According to DFT-r2SCAN, Al(Hg) in LaHg in P4/mmm (+3% biaxial strain in the (001) plane, 1/16 doping) has an energy of substitution of 0.40 eV.
According to DFT-PBE, W substituting for Mo (site 1 of 3) in TiMoN2 in P-6 (1 in 9) has an energy of substitution of 0.13 eV.
According to DFT-PBEsol, Pb(Sn) (8-fold site) in shandite-type Ni3Sn2S2 (on 1 of 8 sublattice sites) has an energy of substitution of 0.29 eV.
According to DFT-PBE, Ti(Mo) (site 1 of 2) in molybdenum mononitride (MoN) in P6_3/mmc (on 1 of 16 sublattice sites) (remark: doubtful: it includes the strain energy of another functional's geometry) has an energy of substitution of -3.07 eV.
At the PET-OMat-S (machine-learned potential) level, Co(Cu) in NiAs-type SnCu (on 1 of 16 sublattice sites) shows an energy of substitution of -0.13 eV.
According to DFT-PBE, S(F) in rutile magnesium difluoride (+1.5% biaxial strain in the (001) plane, 1/16 doping) has an energy of substitution of 6.90 eV.
At the PET-OMAD-S (machine-learned potential) level, Zn substituting for Al (next to 3 As and 1 Sb) in Al3As2Sb in Cm (1 in 15) shows an energy of substitution of 0.68 eV.
According to r2SCAN+SOC, Zn(Sr) in NaCl-type strontium monotelluride (on 1 of 16 sublattice sites) (remark: doubtful: it includes the strain energy of another functional's geometry) has an energy of substitution of 4.19 eV.
At the PET-MAD-S 1.6 (machine-learned potential) level, As(Ge) (site 1 of 2) in Si8C5Ge3 in P-4 (on 1 of 6 sublattice sites) shows an energy of substitution of -0.49 eV.
According to DFT-r2SCAN, Bi substituting for Ge (site 8 of 13) in SnGe13Si2 in P3m1 (1 in 39) (remark: doubtful: it includes the strain energy of another functional's geometry) has an energy of substitution of 1.51 eV.
At the DFT-PBEsol level, Zn(Ga) in ordered In0.5Ga0.5 in Pm-3m (on 1 of 16 sublattice sites) shows an energy of substitution of 0.12 eV.
At the rVV10 level, Br(S) (site 4 of 4) in ordered W0.25Mo0.75S2 in P-6m2 (on 1 of 24 sublattice sites) shows an energy of substitution of 1.77 eV.
At the DFT-PBEsol level, B(C) in Sn2CGe in Pmn2_1 (on 1 of 8 sublattice sites) shows an energy of substitution of -1.23 eV.
At the DFT-r2SCAN level, Pb substituting for Sn in HfSnO4 in Pmn21 (1 in 4) (remark: doubtful: it includes the strain energy of another functional's geometry) shows an energy of substitution of 2.83 eV.
At the DFT-PBE level, Zr(Ti) (site 1 of 2) in HfTi2NbN4 in P3m1 (on 1 of 8 sublattice sites) shows an energy of substitution of 0.03 eV.
According to DFT-r2SCAN, Te(S) in lautite (CuAsS) (on 1 of 8 sublattice sites) has an energy of substitution of 0.81 eV.